When the Ni(2p) photoemission peak of tetragonal PtNi3 [I4/mmm, tetragonal] (reference: NiAl, in space group 221) is calculated with r2SCAN, the binding energy below the Fermi energy is 852.00 eV, the XPS binding energy shift is -0.80 eV, the core-level shift in the initial-state approximation is 0.06 eV and the relaxation contribution to the binding energy shift is -0.86 eV.
We ran HSE06 on the La 3d5/2 core level of L12 LaPd3 [Pm-3m] and found that its binding energy below the Fermi energy is 828.05 eV.
When the Au 4f7/2 core level of purple plague (AuAl2) [Fm-3m] is calculated with HSE06, the binding energy below the Fermi energy is 84.78 eV.
When the P(2p) photoemission peak of tetragonal Ni3P (reference: CoP, in space group 62) is calculated with r2SCAN, the binding energy below the Fermi energy is 129.52 eV, the XPS binding energy shift is 0.02 eV, the core-level shift in the initial-state approximation is -0.21 eV and the relaxation contribution to the binding energy shift is 0.23 eV.
When the N 1s core level of Zr3TiN4 [Pm-3m] (reference: TiN, in space group 225) is calculated with r2SCAN, the binding energy below the Fermi energy is 397.19 eV, the XPS binding energy shift is 0.02 eV, the core-level shift in the initial-state approximation is 0.01 eV and the relaxation contribution to the binding energy shift is 0.00 eV.
When the Si 2p core level of Ti4GeSi3 [P21/m] (reference: silicon, in space group 227) is calculated with r2SCAN, the binding energy below the Fermi energy is 98.70 eV, the XPS binding energy shift is -0.09 eV, the core-level shift in the initial-state approximation is 0.16 eV and the relaxation contribution to the binding energy shift is -0.25 eV.
We ran HSE06 on the Pd(3d5/2) photoemission peak of orthorhombic PdY [Cmcm, orthorhombic] and found that its binding energy below the Fermi energy is 334.43 eV.
When the Sr 3d core level of SrMoO3 [P4/mmm] (reference: strontium, in space group 225) is calculated with r2SCAN, the binding energy below the Fermi energy is 134.34 eV, the XPS binding energy shift is 0.14 eV, the core-level shift in the initial-state approximation is -0.96 eV and the relaxation contribution to the binding energy shift is 1.09 eV.
When the Si(2p3/2) photoemission peak of C40 TaSi2 [P6422, hexagonal] is calculated with HSE06, the binding energy below the Fermi energy is 99.42 eV.
When the In(3d) photoemission peak of orthorhombic In4Sc3Y [Pmma, orthorhombic] (reference: indium, in space group 139) is calculated with r2SCAN, the binding energy below the Fermi energy is 443.68 eV, the XPS binding energy shift is -0.22 eV, the core-level shift in the initial-state approximation is -0.19 eV and the relaxation contribution to the binding energy shift is -0.03 eV.
We ran r2SCAN on the Sr(3d) photoemission peak of tetragonal Cu2SrSb2 [P4/nmm, tetragonal] (reference: strontium, in space group 225) and found that its binding energy below the Fermi energy is 133.62 eV, its XPS binding energy shift is -0.58 eV, its core-level shift in the initial-state approximation is -0.94 eV and its relaxation contribution to the binding energy shift is 0.36 eV.
We ran r2SCAN on the Zr(3d) photoemission peak of monoclinic Nb2Zr2C3 [C2/m, monoclinic] (reference: zirconium, in space group 194) and found that its binding energy below the Fermi energy is 179.01 eV, its XPS binding energy shift is 0.21 eV, its core-level shift in the initial-state approximation is -0.29 eV and its relaxation contribution to the binding energy shift is 0.50 eV.
We ran r2SCAN on the Ca(2p) photoemission peak of tetragonal Ni2CaSi2 [I4/mmm, tetragonal] (reference: calcium, in space group 225) and found that its binding energy below the Fermi energy is 344.70 eV, its XPS binding energy shift is -1.50 eV, its core-level shift in the initial-state approximation is -2.12 eV and its relaxation contribution to the binding energy shift is 0.62 eV.
When the Bi(4f) photoemission peak of tetragonal NiBi2O6 [P42/mnm, tetragonal] (reference: bismuth, in space group 166) is calculated with r2SCAN, the binding energy below the Fermi energy is 156.81 eV, the XPS binding energy shift is -0.19 eV, the core-level shift in the initial-state approximation is -0.74 eV and the relaxation contribution to the binding energy shift is 0.55 eV.
We ran r2SCAN on the Ti(2p) photoemission peak of cubic W3TiN4 [Pm-3m, cubic] (reference: titanium, in space group 194) and found that its binding energy below the Fermi energy is 454.86 eV, its XPS binding energy shift is 1.06 eV, its core-level shift in the initial-state approximation is 1.29 eV and its relaxation contribution to the binding energy shift is -0.23 eV.
When the V(2p) photoemission peak of cubic FeV3 [Fm-3m, cubic] (reference: vanadium, in space group 229) is calculated with r2SCAN, the binding energy below the Fermi energy is 511.98 eV, the XPS binding energy shift is -0.12 eV, the core-level shift in the initial-state approximation is -0.12 eV and the relaxation contribution to the binding energy shift is 0.00 eV.
When the C(1s) photoemission peak of trigonal Nb2C [P-3m1, trigonal] is calculated with HSE06, the binding energy below the Fermi energy is 282.39 eV.
We ran HSE06 on the S(2p3/2) photoemission peak of hexagonal NbS [P-6m2, hexagonal] and found that its binding energy below the Fermi energy is 163.64 eV.
We ran r2SCAN on the W(4f) photoemission peak of MoPt2-type Pt2W (reference: tungsten, in space group 229) and found that its binding energy below the Fermi energy is 31.81 eV, its XPS binding energy shift is 0.41 eV, its core-level shift in the initial-state approximation is 0.74 eV and its relaxation contribution to the binding energy shift is -0.33 eV.
We ran r2SCAN on the Ti(2p) photoemission peak of monoclinic TiCu2Te3 [C2/m, monoclinic] (reference: titanium, in space group 194) and found that its binding energy below the Fermi energy is 454.78 eV, its XPS binding energy shift is 0.98 eV, its core-level shift in the initial-state approximation is 1.14 eV and its relaxation contribution to the binding energy shift is -0.16 eV.
We ran r2SCAN on the Ca(2p) photoemission peak of rhombohedral IrCa4O6 [R-3c, rhombohedral] (reference: calcium, in space group 225) and found that its binding energy below the Fermi energy is 344.98 eV, its XPS binding energy shift is -1.22 eV, its core-level shift in the initial-state approximation is -2.93 eV and its relaxation contribution to the binding energy shift is 1.70 eV.
We ran HSE06 on the Zr 3d5/2 core level of ZrTi3N4 [Pm-3m] and found that its binding energy below the Fermi energy is 178.42 eV.
When the Ge(3d) photoemission peak of hexagonal Ni2Ge [P63/mmc, hexagonal] (reference: germanium, in space group 227) is calculated with r2SCAN, the binding energy below the Fermi energy is 29.10 eV, the XPS binding energy shift is -0.26 eV, the core-level shift in the initial-state approximation is 0.09 eV and the relaxation contribution to the binding energy shift is -0.35 eV.
We ran r2SCAN on the Se(3d) photoemission peak of 1T-VSe2 (reference: 2H-NbSe2, in space group 194) and found that its binding energy below the Fermi energy is 53.27 eV, its XPS binding energy shift is 0.17 eV, its core-level shift in the initial-state approximation is 0.36 eV and its relaxation contribution to the binding energy shift is -0.19 eV.